Calculated properties

We ran DFT (LDA) on TiO<sub>2</sub>:Al,Ta (rutile, 1 Al_Ti + 1 Ta_Ti in 16 f.u.) (lowest arrangement found, stress-free, space group Fmmm, the ideal rutile cell's axes a ≤ b, single domain at 0 K and fixed strain) (remark: the same calculation in r2SCAN+rVV10 missed its lab check; undoped rutile TiO2 comes out much too soft) and found that its effective dielectric constant along the c axis over a ±1 MV/cm field range is 193, its polarization change ΔP along c under an applied field of 1 MV/cm is 16.99 μC/cm² and its stored energy density at 1 MV/cm along the c axis is 7.96 J/cm³.
We ran B2GP-PLYP-D3(BJ)//ωB97X-D3(BJ) on SiI⁻ formation by electron attachment to gas-phase SiI<sub>2</sub> with loss of a neutral iodine atom (remark: not checked against measurements) and found that its E<sub>th</sub> (thermochemical, 0 K) is 1.40 eV.
We ran CCSD(T)//ωB97X-D3(BJ) on the gas-phase ion-pair formation e⁻ + SiCl3(NHMe) → SiCl3⁻ + NHMe⁺ (rearranged) + e⁻ (remark: not checked against measurements) and found that its E<sub>th</sub> (thermochemical, 0 K) is 7.54 eV.
When P on In's site near the interface of Al2O3 on In-terminated InP(001) (0.9 Å into the InP from interface 1, the upper cation-terminated (001) face of InP against Al2O3, at a site bonded to 3 O + 2 P) is calculated with DFT-r2SCAN (remark: one site in one model; one charge is only metastable; a charge may be bound only by the small cell; the same calculation in HSE06 missed its lab check), the defect transition level (-1/-2) above E<sub>V</sub> of InP is 1.24 eV.